MnPd (Pm-3m) by optB86b-vdW (remark: not the ground state) → calculated bandgap energy 0.0 eV; vs measured: MnPd (P4/mmm): band gap 0 eV (metallic, no gap)